Simulation summary

An O atom (bonded to 1 In, 1 Ga and 1 Zn; to 2 In, 1 Ga and 1 Zn without the defect; 2.54 Å from the defect) at an O vacancy holding one H (charge -1; as H on metal; the missing O was bonded to 3 In and 1 Zn; nearest metals Zn at 1.6 Å, In at 2.0 Å, In at 2.3 Å, In at 2.5 Å and Ga at 3.6 Å) in InGaZnO4 with an amorphous structure was studied in r2SCAN (remark: not checked against measurements; a learned potential made the glass; metals trap two of the electrons, and in HSE06 such forms are almost never as stable as charge +1; without the cell's charged background, about 0.2 eV higher per unit of positive charge; with the core hole its sign may differ), where its O 1s BE shift (initial state only) vs. mean O BE of the defect-free film equals -0.14 eV and its initial-state ΔBE(O 1s) vs. the same atom without the defect equals -0.43 eV.
Within harmonic transition-state theory on RPBE//rev-vdW-DF2, the reaction Ru(acac)* + O* → Ru(CH3C(O)CHC(CH2)O)* + OH* on Ru(0001) (acac: acetylacetonate) is found to have a base-10 logarithm of the per-site forward rate constant in s⁻¹ at 200 °C and unit coverages of -2.4, a base-10 logarithm of the per-site forward rate constant in s⁻¹ at 300 °C and unit coverages of 0.1, a base-10 logarithm of the per-site forward rate constant in s⁻¹ at 400 °C and unit coverages of 1.9 and a log10 of the reverse rate coefficient in s⁻¹ per surface site at 300 °C, for unit coverages of the reacting species of 7.3.
Within PBE0-D3(BJ)//ωB97X-D3(BJ), gaseous TaCl4(NEtMe) (name: tetrachloro(ethylmethylamido)tantalum) (remark: not checked against measurements) is found to have an IE_v of 9.43 eV, a VEA of 1.64 eV, an EA_adiab of 1.90 eV and a vertical detachment energy of the anion of 2.30 eV.
Within r²SCAN+rVV10, the band of the O-H stretch of hydrogen-bonded OH bonded to Si (the higher in wavenumber of 2 such; one mode per cell) at the reacting site after the step O-H* + SiMe2(NMe2)2 → O-SiMe2(NMe2)* + HNMe2 on α-cristobalite SiO2(101) with 4.9 single silanols per nm² (1.6 nm² cell) (remark: such values missed their lab check in r2SCAN+rVV10; the product may have lower forms) is found to have a harmonic frequency of 3554 1/cm and a harmonic wavenumber ν̃ of the deuterated analogue (D instead of H) of 2590 1/cm.
the gas-phase dissociative ionization e⁻ + Ti(vinyl)(OMe)3 → Ti(vinyl)(OMe)2 + OCH3⁺ (rearranged) + 2 e⁻ was studied in PBE0-D3(BJ)//ωB97X-D3(BJ) (remark: not checked against measurements), where its 0 K thermochemical threshold energy equals 11.47 eV.
A Zn atom (bonded to 4 O; 2.98 Å from the defect) at interstitial H (charge -1; as H on metal; nearest metals In at 1.8 Å, Zn at 2.3 Å, In at 2.8 Å, Zn at 3.0 Å and Zn at 3.1 Å) in a-InGaZnO (In:Ga:Zn = 4:2:3) was studied in HSE06 on r²SCAN geometries (remark: such values missed their lab check; a learned potential made the glass; usually not the lowest form at this charge), where its ⁶⁷Zn NQCC (C_Q) equals -14.1 MHz.
Within harmonic transition-state theory on RPBE//rev-vdW-DF2, the bond scission of adsorbed CH2CCCHCHC that gives CHCCCHCHC* and H* on rhodium (211) is found to have a log₁₀ of the forward rate constant k_f (s⁻¹) at 200 °C of 5.8, a log₁₀ of the forward rate constant k_f (s⁻¹) at 300 °C of 7.1, a log₁₀ of the forward rate constant k_f (s⁻¹) at 400 °C of 8.0 and a log10 of the reverse rate coefficient in s⁻¹ per surface site at 300 °C, for unit coverages of the reacting species of 4.0.
The reaction B-N + NH3 → B-NH2 + H-N of one molecule with one B-N bond in amorphous SiBCN containing 8 atomic percent hydrogen (modeled as Si28B24N54C8H10) (avg. over 3 typical bond sites) was studied in r²SCAN on r²SCAN+rVV10 geometries (remark: barely checked against measurements; the glass is a bond-switching model; this glass's gap and easiest reactions may be those of defects; probably about 0.2 eV too low, to judge by coupled cluster on molecules; at some sites the attacked bond doesn't fully break), where its TS energy (relative to the isolated molecule and bare glass) equals 1.95 eV.
ZnO (P63mc) with Mo on 2.78% of the Zn sites (1.2×10²¹ cm⁻³) (periodic array of neutral dopants, at the undoped r2SCAN lattice, site symmetry 3m, no spin-orbit coupling) was studied in LAK on r²SCAN geometries (remark: not checked against measurements), where its mean energy of the second-lowest majority-spin Mo d level in the conduction band (above the valence band edge) equals 3.46 eV, its bottom of the second-lowest majority-spin Mo d level in the conduction band (above the valence band edge) equals 3.23 eV, its top of the second-lowest majority-spin Mo d level in the conduction band (above the valence band edge) equals 3.99 eV, its filling of the second-lowest majority-spin Mo d level in the conduction band equals 0.0 % and its share on Mo of the second-lowest majority-spin Mo d level in the conduction band equals 56 %.
gaseous HCOOMe (name: methyl formate) was studied in binary-encounter-Bethe (BEB) theory on Hartree-Fock orbitals with an ωB97M-V threshold (remark: not checked against measurements), where its electron-impact total ionization cross section (TICS) at 12 eV equals 0.0657 Å², its electron-impact total ionization cross section (TICS) at 15 eV equals 0.402 Å², its electron-impact total ionization cross section (TICS) at 20 eV equals 1.55 Å², its electron-impact total ionization cross section (TICS) at 30 eV equals 3.88 Å², its electron-impact total ionization cross section (TICS) at 50 eV equals 6.23 Å² and its electron-impact total ionization cross section (TICS) at 70 eV equals 7.04 Å².
the surface reaction IrO(chd)(ads) → IrO(ads) + chd(ads) on Ir(111) (chd: 1,3-cyclohexadiene) was studied in harmonic transition-state theory on RPBE//rev-vdW-DF2, where its log₁₀ of the forward rate constant k_f (s⁻¹) at 200 °C equals -4.6, its log₁₀ of the forward rate constant k_f (s⁻¹) at 300 °C equals -1.7, its log₁₀ of the forward rate constant k_f (s⁻¹) at 400 °C equals 0.4 and its log10 of the reverse rate coefficient in s⁻¹ per surface site at 300 °C, for unit coverages of the reacting species equals -8.4.
the gas-phase protolysis Ir(EtCp)(cod) + HCl → Ir(cod)Cl + EtCpH (EtCpH: 1-ethylcyclopentadiene, cod: 1,5-cyclooctadiene) was studied in PW6B95-D3(BJ)//ωB97X-D3(BJ) (remark: the same calculation in ωB97M-V missed its lab check on transition metals' reaction enthalpies), where its enthalpy of reaction at 298 K equals 105.3 kJ/mol.